- Al$_{3}$Cr/amorphous Al$_{2}$O$_{3}$ interface: r²SCAN with HSE06 band edges (remark: a learned potential made the glass; doubtful) Φ$_{Bp}$ 4.79 eV
- amorphous Al$_{0.8}$Ga$_{0.2}$O$_{1.5}$–GaN interface: r²SCAN with hybrid band edges (remark: a learned potential made the glass) valence band discontinuity ΔE$_{v}$ (positive if higher in the semiconductor) 1.32 eV
- TiZr on amorphous HfO2: r²SCAN with HSE06 band edges (remark: a learned potential made the glass; doubtful) Φ$_{Bp}$ 4.30 eV
- Zr$_{3}$Ru/amorphous HfO$_{2}$ interface: r²SCAN with HSE06 band edges (remark: a learned potential made the glass; doubtful) Φ$_{Bp}$ 4.42 eV